Simulation summary

orthorhombic Ag2BaSiO3Se [Cmm2, No. 35], biaxially strained by -1% in the (100) plane by PBEsol -> average volume per atom 17 Å^3/atom
tetragonal HfTe3 [P4/nmm, No. 129] by r²SCAN -> ΔE_f -0.3 eV per atom
rhombohedral Hg2Cd5Te7 [R3m, No. 160], biaxially strained by +1.5% in the (0001) plane by PBEsol -> average volume per atom 35 Å^3/atom
orthorhombic TiLaO3 [Imma, No. 74] by PBEsol -> bulk modulus 194 GPa
tetragonal Al3Ag4 [I4mm, No. 107], biaxially strained by +1.2% in the (001) plane by PET-OMAD-S (machine-learned potential) -> average volume per atom 16 Å^3/atom
hexagonal CuCN [P6mm, No. 183], same cell size and shape as AuCN by r2SCAN+D3(BJ) (remark: doubtful: two programs disagree under rev-vdW-DF2) -> calculated band gap 1.5 eV
MgPbSn2Te4 [Imma], Imma order with 62% unlike pairs by r²SCAN -> volumetric mass density 6.418 g/cc, average nearest-neighbour interatomic distance 3.114 Å, a-axis length 8.953 Å, unit cell dimension b 12.65 Å, lattice parameter c 8.952 Å
trigonal InAgTe2 [P3m1, No. 156], biaxially strained by -0.8% in the (0001) plane by r²SCAN -> DOS near E_F (about ±0.2 eV) 0.119 states/eV per atom